{"formula": "Mg3Cd4SnTe8", "sg": "R3m", "xc": "r2SCAN+rVV10", "D_calc [g/cc]": 4.92, "formation energy ΔE_cp relative to the most competing phases [meV atom⁻¹]": 71, "cohesive energy of the solid [eV atom⁻¹]": 2.75}
{"formula": "(010) orthorhombic perovskite NaMnF₃ surface", "xc": "r2SCAN+U", "γ_surf [J/m²]": 0.5}
{"formula": "TlNbI3Br2Cl", "sg": "Cc", "case": "(11-2) surface", "xc": "r2SCAN+rVV10", "remark": "may be polar", "γ_surf [J/m²]": 0.2}
{"formula": "Ca₃NiN", "sg": "Cmcm", "xc": "r²SCAN", "D_calc [g/cc]": 3.05, "formation energy ΔE_cp relative to the most competing phases [meV atom⁻¹]": 214, "cohesive energy of the solid [eV atom⁻¹]": 3.51, "density of states at the Fermi level [per eV per atom]": 0.41}